Relaxed structures from a DFT study of gaseous LaCl3(NCMe); name: (acetonitrile)trichlorolanthanum

They can include metastable forms and fragments. An ion may have rearranged or come apart. Learned potentials proposed many of the starting structures.

The anion of LaCl3(NCMe) (2 C, 3 Cl, 3 H, 1 La and 1 N atoms, charge -1, doublet), relaxed in ωB97X-D3(BJ):
10
pbc="F F F"
La -0.982 0.256 1.683
Cl -2.629 -1.297 3.137
Cl -2.209 2.563 1.078
Cl 1.26 0.62 3.114
C 1.098 -0.193 -1.796
C 0.15 -0.357 -0.64
N -0.706 -1.172 -0.344
H 0.899 0.756 -2.298
H 2.124 -0.157 -1.422
H 0.995 -1.017 -2.512

The anion of LaCl2(NCMe) (2 C, 2 Cl, 3 H, 1 La and 1 N atoms, charge -1, singlet), relaxed in ωB97X-D3(BJ):
9
pbc="F F F"
La 1.64 0.934 0.826
Cl 2.946 -0.382 2.837
Cl 1.854 3.643 0.494
C -1.521 -0.81 -0.672
C -0.194 -0.209 -0.262
N 0.871 -0.318 -0.941
H -1.437 -1.378 -1.609
H -1.894 -1.467 0.121
H -2.264 -0.014 -0.795
